DFT results

Within r²SCAN, PtSr2I (space group P2_1/m, #11) is found to have a near-Fermi-level density of states (DOS, window half-width ≈ 0.4 eV) of 0.396 states/eV per atom.